InAsS4 in P2/m, two-dimensional structure, 1 layer / PBE+D3(BJ) / calculated band gap 0.00 eV
MnFeO3 in R3c / DFT-r2SCAN (remark: not the ground state) / heat of formation -1.81 eV atom⁻¹
TaVN2 in P-6m2 / PET-MAD-S 1.6 (machine-learned potential) / elastic stiffness c44 231.2 GPa
Y3Ru in Pnma, (100)-oriented surface, 3.6 Å film / r2SCAN+rVV10 (remark: doubtful: it includes the strain energy of another functional's geometry) / surface energy per unit area 1.17 J m⁻²
InGaAlSb3 in Imm2, Ge_Sb center (next to 2 Ga and 2 In), 16.7% Ge / DFT-PBEsol / unit-cell parameter a 4.353 Å / cell parameter along the b axis 4.325 Å / cell parameter along the c axis 18.90 Å / average nearest-neighbor distance at the 4-coordinate dopant site 2.551 Å / atomic volume change ΔΩ/Ω_0 -3.626 %
Cd3ZnTe4 in P-43m / DFT-PBEsol / highest zone-center phonon frequency of the computed cell 172.2 cm⁻¹
ZrSSe in P3m1, two-dimensional structure, 3 layers / HSE06@PBE (remark: doubtful) / VBM depth below vacuum 6.24 eV
BiSc3Se2Te4, sheet / DFT-PBEsol (remark: doubtful) / electron affinity (EA) 5.11 eV
sodium sulfide (Na2S) in Fm-3m, (110)-oriented surface, 6.8 Å film / DFT (LDA) / VBM depth below vacuum 4.72 eV
Ge3Si3C in Cm / PBE+D3 / density of states within about 0.4 eV of the Fermi energy 0.067 states/eV per atom
A-type yttrium oxide, (0001)-oriented surface, 17.4 Å film / DFT-r2SCAN / mean nearest-neighbor separation 2.272 Å / film thickness t from the outermost nuclear positions 15.89 Å / min. internuclear distance 2.197 Å
Y2FeCo3B4 in C222 / MACE-MPA-0 (machine-learned potential) / polycrystalline shear wave velocity 4.068 km s⁻¹ / Debye temperature (elastic) 585.2 K